| crystal | space group | case | functional | frequency below which heat is carried (50%) [cm-1] | frequency below which heat is carried (90%) [cm-1] |
|---|---|---|---|---|---|
| Co2FeSi | Fm-3m | at 600 K | r2SCAN | 157 | 255 |